Q: What does DFT (r2SCAN) give for neutral antisite Zn on the vanadium sublattice in VMn2Zn [P4/mmm] (supercell size: 32 atoms) (remark: doubtful)?
A: The average outward displacement of the defect's nearest neighbors is 0.025 angstrom and the largest host-atom relaxation distance is 0.025 angstrom.